Simulation summary

Within DD-PBE0 on HSE06 geometries, the Zn(In)–V(In) center in bixbyite indium oxide [Ia-3] (charge -1, spin 1/2, on the In site with 6 O at a mean 2.18 Å and the In site with 6 O at a mean 2.19 Å, about C1 symmetry, nucleus: In with 6 O at 2.11 to 2.47 Å, 2.47 Å from the atom with the most spin) (remark: the isotropic part lacks core polarization) is found to have an isotropic hyperfine coupling constant a_iso for ¹¹⁵In of -33.8 MHz and a ¹¹⁵In dipolar hyperfine coupling T (A∥ = A_iso + 2T) of 0.37 MHz.